- Ti(N(CH3)2)Cl adsorbed on N/Ti-terminated TiN(100): rev-vdW-DF2 d(Ti–Cl) in the adsorbate 2.32 angstrom
- low-density a-InGaZnO4 (ρ = 5.53 g/cm³), In atom (bonded to 6 O; 3.50 Å from the defect) at an O vacancy (charge 0; the missing O was bonded to 3 In and 1 Ga; nearest metals In at 1.7 Å, Ga at 1.8 Å, In at 2.4 Å, In at 2.6 Å and Zn at 3.3 Å): r2SCAN (remark: not checked against measurements; a learned potential made the glass; with the core hole its sign may differ) initial-state chemical shift of the In 1s binding energy from its mean in the defect-free film 0.01 eV, initial-state contribution to the In 1s binding energy shift, referenced to the same atom with no defect present 0.12 eV
- Sn(NMe2)4 adsorbed on α-quartz SiO2(0001) with 9.7 geminal silanols per nm², coverage 0.70 per nm², intact: HSE06-D3//r2SCAN+rVV10 (remark: the same calculation in r2SCAN+rVV10 missed its lab check; at best metastable, as a reacted form is lower in r2SCAN+rVV10) adsorption energy, negative when adsorption is favourable -0.96 eV
- intermediate in the aqueous oxidation of the Si-Ge bond of Si(GeH3)(OH)2-GeH3 (a cluster model of SiGe) by H2O2, 3 further explicit waters, etchant at 1 mol/L, multistep oxidation; at this point: adduct: ωB97M-V/SMD//B3LYP-D4 Wiberg bond order between the central Si and the leaving Ge 0.85, q_IAO(central Si) 1.19 e, q_IAO(leaving Ge) 0.14 e